Simulation summary

* intermetallic Th2In (space group No. 140): r2SCAN density 10.39 g/cc, energy above the convex hull of competing phases 8 meV atom⁻¹, E_coh 5.04 eV per atom, density of states at the Fermi level 0.81 per eV per atom
* Pd (space group Fm-3m): r2SCAN density 11.80 g/cc, energy above the convex hull of competing phases 0 meV atom⁻¹, E_coh 4.10 eV per atom, density of states at the Fermi level 1.38 per eV per atom [lab value: density = 12.02 g/cm³ (at STP), cohesive energy = 90 kcal/mol (298 K)]